Calculated properties

| Crystal | System | Theory | Remark | Initial-state O 1s core-level binding energy shift relative to the O average in the defect-free film [eV] | Initial-state chemical shift of the O 1s XPS binding energy from the same atom's defect-free value [eV] |
|---|---|---|---|---|---|
| InGaZnO4 in a low-density amorphous state at 5.24 g/cm³ | O atom (bonded to 3 In; 3.59 Å from the defect) at an O vacancy holding two H (charge +2; as one H on metal and a hydroxyl; the missing O was bonded to 2 Ga and 1 Zn; nearest metals Ga at 1.8 Å, Zn at 2.0 Å, Ga at 2.7 Å, Zn at 3.1 Å and Zn at 3.6 Å) | DFT (r2SCAN) | not checked against measurements; a learned potential made the glass; without the cell's charged background, about 0.2 eV higher per unit of positive charge; with the core hole its sign may differ | -0.07 | -0.01 |